| Crystal | Space group | System | Method | Formation energy [eV per atom] |
|---|---|---|---|---|
| calcium manganese ruthenium germanide (CaMnRuGe2) | I-4m2, #119 | - | PET-OMat-S (machine-learned potential) | -0.44 |
| Nb2S5SeW | Cm, #8 | atomically thin sheet, 1L | r2SCAN+D3(BJ) | -1.03 |